CF(ads) on bare cubic-phase TaN(100), distorted, undissociated, 0.65 molecules/nm² by rev-vdW-DF2 (remark: distant slab atoms move, so it may depend on the cell's size; the thin slab distorts; the surface is metastable, as it has a lower form; at best metastable, as a reacted form is lower in r2SCAN+rVV10) → minimum C-Ta distance between adsorbate C and surface Ta 2.19 Å